formula	method	remark	tunneling current density at breakdown (log10) [A/cm²]
Al<sub>3</sub>InP<sub>4</sub> (1.1 µm, 1e15 cm⁻³ doping)	VASP (PBE)	an upper limit	-20
6 µm of 3C-BP, doped to 1e16 cm⁻³	VASP (PBE)	an upper limit	-20
20 µm of 3C-SiC, doped to 4e15 cm⁻³	Quantum ESPRESSO (PBE)	an upper limit	-20
AlGaN<sub>2</sub> (3C polytype, 40 µm layer, dopant conc. 2E+15 cm⁻³)	Band-to-band tunnelling model with HSE06 gap and PBE momentum matrix elements	an upper limit	-20
Ga<sub>2</sub>AsP (1.13 µm, 1e15 cm⁻³ doping)	VASP (mBJ)	an upper limit	-20
40 µm of 3C-GaN, doped to 2e15 cm⁻³	Band-to-band tunnelling model with HSE06 gap and PBE momentum matrix elements	an upper limit	-20
AlGaAs<sub>2</sub> (1.1 µm, 1e15 cm⁻³ doping)	VASP (mBJ)	an upper limit	-20
Al<sub>2</sub>AsSb (0.96 µm, 1e15 cm⁻³ doping)	band-to-band tunnelling in the simulated diode, from HSE06-matched PBE bands	an upper limit	-20
0.5 µm of AlIn3As3P, doped to 1e15 cm⁻³	band-to-band tunnelling in the simulated diode, from HSE06-matched PBE bands	-	-5.21